Q: What does PBEsol on rescaled r2SCAN geometries give for Heᵢ migration in CoSi [P2₁3] (remark: not checked against measurements)?
A: The E_m (3D diffusion, without ZPE) is 0.27 eV and the energy barrier to diffusion in 3D with zero-point vibrational energy from r2SCAN is 0.25 eV.

Task: estimate the HSE06 on r2SCAN geometries result for an O atom (bonded to 1 Ga and 3 Zn; 3.04 Å from the defect) at an O vacancy (charge 0; the missing O was bonded to 1 Ga and 3 Zn; nearest metals Ga at 1.4 Å, Zn at 1.7 Å, Zn at 2.0 Å, Zn at 2.3 Å and Zn at 3.4 Å) in amorphous Ga-Zn-O with Ga:Zn = 1:5 (remark: such values missed their lab check; a learned potential made the glass).
Answer: nuclear quadrupole coupling constant C_Q of ¹⁷O 2.82 MHz

Task: estimate the LAK with a full core hole on r2SCAN geometries result for an O atom (neighbours Ga at 1.90 Å (which has 5 O), Ga at 2.01 Å (5 O), In at 2.17 Å (6 O), Ga at 2.19 Å (5 O); 2.4 Å from the defect) at an O vacancy (charge +2; the missing O was bonded to 1 In and 2 Ga; nearest metals In at 2.1 Å, Ga at 2.3 Å, Ga at 2.5 Å, Ga at 2.6 Å and Ga at 3.5 Å) in amorphous multicomponent oxide with In, Ga and Zn cations in a mole ratio of 2:3:1 (remark: such values missed their lab check; a learned potential made the glass).
Answer: O K-edge NEXAFS onset shift referenced to the same atom without the defect -0.35 eV and defect-induced shift of the same atom's O K-edge absorption centroid 0.14 eV

Q: What does HSE06 on r2SCAN+rVV10 geometries give for (Y, W) co-doped monoclinic HfO₂ (P21/c) with 12.5% Y and 6.25% W on the cation sites (fully relaxed Hf₂₆Y₄W₂O₆₄ supercell, one special quasi-random structure) (remark: not checked against measurements)?
A: The energy of the highest filled state with respect to the polar Pca2_1 phase's, with the anions as the alignment reference is 0.06 eV and the ΔE_CBM vs polar Pca21 phase (anion alignment) is 0.08 eV.

Q: What does HSE06 on r2SCAN geometries give for an O atom (bonded to 4 Zn; 2.51 Å from the defect) at an O vacancy holding one H (charge -1; as H on metal; the missing O was bonded to 2 In and 2 Zn; nearest metals In at 1.4 Å, In at 2.3 Å, Zn at 2.4 Å, Zn at 3.1 Å and Zn at 3.1 Å) in amorphous multicomponent oxide with In, Ga and Zn cations in a mole ratio of 2:1:3 (remark: such values missed their lab check; a learned potential made the glass; it may ionize in a larger cell; metals trap two of the electrons, and in HSE06 such forms are almost never as stable as charge +1; the sign means little, as η is near 1)?
A: The nuclear quadrupole coupling constant C_Q of ¹⁷O is 1.34 MHz.

Q: What does RPBE//rev-vdW-DF2 give for the reaction 7/2 W(s) + SiH(CH3)3(g) → 1/2 WSi2(s) + 3 WC(s) + 5 H2(g) (remark: not checked against measurements)?
A: The reaction energy without zero-point or thermal corrections is 1.67 eV, the Gibbs reaction energy at 200 °C, all gases at 1 bar each is -1.08 eV, the Gibbs reaction energy at 300 °C, all gases at 1 bar each is -1.46 eV and the Gibbs reaction energy at 400 °C, all gases at 1 bar each is -1.86 eV.

Task: estimate the rev-vdW-DF2 result for an ordered monolayer of the thiol C8H18S (R-SH → RS* + ½ H2, R = octyl) on clean nickel (111) surface (Γ = 3.85 molecules nm⁻², 1/cell) (remark: this kind of calculation missed its lab check).
Answer: monolayer thickness (top atom of the uncoated surface to top atom of the molecules, excluding H) 8.3 angstrom

Task: estimate the HISS result for Sn on Ga's site with added F near the interface of amorphous HfO2 on amorphous InGaZnO4 (1.1 Å into the amorphous InGaZnO4 from interface 1) (remark: one site in one model; a lower state of another sort isn't counted; the passivant doesn't stay bonded at the defect; includes a wider rearrangement of the stack; not checked against measurements).
Answer: reaction energy of passivation with F₂ as the atomic reservoir, E_F at midgap of amorphous InGaZnO₄ (negative if exothermic) -2.51 eV and energy change on passivation from HF, evolving 1/2 H₂, with the Fermi level at midgap of amorphous InGaZnO₄ (exothermic < 0) 0.53 eV

Task: estimate the PBE0-D3(BJ) on r2SCAN+rVV10 geometries result for the reaction La-O + NH3 → La-NH2 + H-O of one molecule with one La-O bond in amorphous La2Hf2O7 (at one 2.43 Å bond picked for a low transition state, with the attacked La bonded to 5 O, and the leaving O to 1 Hf and 2 La at angles of 118° and 129° to the bond) (remark: the same calculation in r2SCAN+rVV10 missed its lab check on reaction energies; a learned potential made the glass; other bonds change too; the search is unsure in glasses with a metal; the attacked bond doesn't fully break).
Answer: E(product) − E(empty glass) − E(free molecule) -0.08 eV

Q: What does DD-RSH-CAM give for the point defect Ti_Li in trigonal LiNbO₃ (remark: less sure for a partly filled d or f shell; a charge may not be stable; this method missed its lab check)?
A: The E_CBM - E(+2/+1) is 0.96 eV and the E_CBM - E(+1/0) is 0.96 eV.

Task: estimate the HSE06 on r2SCAN geometries result for an O atom (bonded to 1 Ga and 2 Zn; 3.74 Å from the defect) at interstitial H (charge -1; as a hydroxyl; nearest metals Zn at 2.3 Å, Zn at 2.4 Å, In at 3.0 Å, Ga at 3.0 Å and In at 3.0 Å) in a-InGaZnO₄ (cooling rate 270 K/ps) (remark: such values missed their lab check; a learned potential made the glass; metals trap two of the electrons, and in HSE06 such forms are almost never as stable as charge +1).
Answer: nuclear quadrupole coupling constant C_Q of ¹⁷O 5.44 MHz

Q: What does DD-r2SCAN give for a C_Si-Hᵢ pair in alpha-quartz SiO₂ (spin-polarized, total moment 1 μB at charge state 0 and 0 μB at charge state -1, not the lowest-energy structure but a metastable one at charge state -1) (remark: it has rearranged away from the named sites; one charge is never the lowest (negative U))?
A: The offset ΔQ of the potential energy curve minima for charge states 0 and -1 is 2.66 amu^½ Å and the largest single-atom relaxation between charge states 0 and -1 is 0.47 angstrom.